{"formula": "NiMo2WB3", "sg": "Cmcm", "case": "gap: HSE06", "xc": "r2SCAN, with independent particles", "film thickness required to reach an optical density of 3 at 193 nm [nm]": 43, "n (film, λ = 193 nm)": 2.08, "193 nm k value of the film": 2.42}
{"formula": "chalcopyrite ZnGeP2", "sg": "I-42d", "case": "gap: HSE06", "xc": "r2SCAN+rVV10 with the gap of HSE06, with independent particles", "film thickness required to reach an optical density of 3 at 193 nm [nm]": 36, "n (film, λ = 193 nm)": 2.03, "193 nm k value of the film": 2.92}
{"formula": "Tl2CuBr4", "sg": "P4/mmm", "case": "gap: HSE06", "xc": "r2SCAN with the gap of HSE06, with independent particles", "film thickness required to reach an optical density of 3 at 193 nm [nm]": 73, "n (film, λ = 193 nm)": 2.33, "193 nm k value of the film": 1.43}
{"formula": "ZnSc6Te2", "sg": "P-62m", "case": "gap: HSE06", "xc": "r2SCAN, with independent particles", "film thickness required to reach an optical density of 3 at 193 nm [nm]": 62, "n (film, λ = 193 nm)": 1.64, "193 nm k value of the film": 1.73}
{"formula": "InCo", "sg": "P4/nmm", "case": "gap: HSE06", "xc": "PBEsol, with independent particles", "film thickness required to reach an optical density of 3 at 193 nm [nm]": 65, "n (film, λ = 193 nm)": 0.53, "193 nm k value of the film": 1.81}
{"formula": "Co7Fe3", "sg": "P4/mmm", "case": "gap: HSE06", "xc": "r2SCAN, with independent particles", "film thickness required to reach an optical density of 3 at 193 nm [nm]": 78, "n (film, λ = 193 nm)": 1.15, "193 nm k value of the film": 1.43}
{"formula": "Cu3Sr2O4Cl2", "sg": "I4/mmm", "case": "gap: own", "xc": "r2SCAN, with independent particles", "film thickness required to reach an optical density of 3 at 193 nm [nm]": 182, "n (film, λ = 193 nm)": 1.97, "193 nm k value of the film": 0.58}
{"formula": "CuHg3Se4", "sg": "I-42m", "case": "gap: HSE06", "xc": "r2SCAN, with independent particles", "film thickness required to reach an optical density of 3 at 193 nm [nm]": 80, "n (film, λ = 193 nm)": 1.95, "193 nm k value of the film": 1.33}